Calculated properties

Crystal, Symmetry, System, Functional, Remark, CBM effective mass [m0]
lutetium scandium carbide LuSc3C3, "Cc, No. 9", -, DFT-PBEsol, doubtful: the gap is so narrow that the bands may be inverted, 0.09
CsCl-type strontium sulfide, -, at 1.5 GPa, rSCAN, -, 0.36
Pb2InNbO6, Fm-3m, -, DFT-r2SCAN, -, 0.29
cesium copper rhodium fluoride Cs2CuRhF6, "Fm-3m, No. 225", -, WC, -, 1.27
tin zinc sulfide SnZnS2, "P63mc, No. 186", on the lattice of SnZnSe2, DFT-HSE06, -, 0.47
Cu5PS4Cl2, "Amm2, No. 38", -, DFT-PBEsol, -, 0.23
ordered BeZnS0.5Te1.5, "Pmm2, No. 25", at 1.5 GPa, DFT-r2SCAN, -, 0.37
Zn2OCl2, "Fddd, No. 70", +1% uniaxial strain along [001], DFT (LDA), -, 0.30
MgHfO3, P4mm, -, DFT-PBEsol, -, 0.39
potassium barium arsenide KBaAs, "F-43m, No. 216", -, LAK, -, 0.26
ZnN6, C2, -, DFT-PBEsol, doubtful, 1.35
SrMgS2, Pmmn, -, DFT-PBEsol, -, 0.48
lead tin sulfide PbSnS2, "Amm2, No. 38", on the lattice of PbSnSe2, r2SCAN+rVV10, -, 0.20
sodium barium phosphide NaBaP, "F-43m, No. 216", -, DFT-r2SCAN, -, 0.26
C34H20F4O2, "P-1, No. 2", -, r2SCAN+rVV10, doubtful, 3.03
Sr4PBiS, "I4mm, No. 107", at 2 GPa, DFT-HSE06, -, 0.14
CaF2, Fm-3m, -0.5% uniaxial strain along [111], DFT-r2SCAN, -, 0.56
copper silver aluminum telluride CuAgAl2Te4, "P1, No. 1", -, DFT-r2SCAN, -, 0.14
KMgAsO4, I-4, -, HSEsol, -, 0.49
half-Heusler VCoGe, -, -, DFT-r2SCAN, -, 0.43
K5AgO2Se, "P4/mmm, No. 123", -2% uniaxial strain along [001], DFT-HSE06, doubtful, 0.60
InPbIO6, "P312, No. 149", -, TASK, -, 0.61
Mg2GeS4, "P-3m1, No. 164", on the lattice of Mg2SiS4, DFT-r2SCAN, -, 0.30
thiourea (CH4N2S), "Pnma, No. 62", +1.2% uniaxial strain along [001], r2SCAN+D3(BJ), -, 1.43